First-principles data

We ran r²SCAN on an interstitial hydrogen atom paired with a substitutional sulfur atom on the copper site in Cu (copper) (Fm-3m) (108-site supercell, pair separation 4.00 Å, 1 common host neighbor, H coordinated by 6 Cu) and found that its distance of the sulfur atom from its nominal lattice position is 0.05 Å.